Simulation summary

When atomic Br adsorbed on W(110) is calculated with RPBE//rev-vdW-DF2 (remark: the same calculation in rev-vdW-DF2 missed its lab check on binding energies), the ΔG of adsorption at 200 °C and a pressure of 10 Pa, harmonic adsorbate model is -2.29 eV, the ΔG of adsorption at 300 °C and a pressure of 10 Pa, harmonic adsorbate model is -2.08 eV and the ΔG of adsorption at 400 °C and a pressure of 10 Pa, harmonic adsorbate model is -1.87 eV.
When RhCl(PF3)2 adsorbed on Al/Rh-terminated RhAl(110) is calculated with RPBE//rev-vdW-DF2 (remark: the same calculation in rev-vdW-DF2 missed its lab check on binding energies; some starts fell apart, so it may be short-lived), the ΔG of adsorption at 200 °C and a pressure of 10 Pa, harmonic adsorbate model is -0.18 eV, the ΔG of adsorption at 300 °C and a pressure of 10 Pa, harmonic adsorbate model is 0.10 eV and the ΔG of adsorption at 400 °C and a pressure of 10 Pa, harmonic adsorbate model is 0.37 eV.